{"compound": "BiMg2O4", "space_group": "I4_1/amd", "system": "neutral C_i defect, relative to the pure elements, supercell of 28 atoms", "method": "LDA", "remark": "doubtful: it includes the strain energy of another functional's geometry", "E_f [eV]": -0.04}
{"compound": "Ca2LiNSe", "space_group": "P4/mmm", "system": "Ge_N defect, 1-in-8 replacement", "method": "MACE-MPA-0+D3(BJ) (machine-learned potential)", "substitutional energy [eV]": 4.49}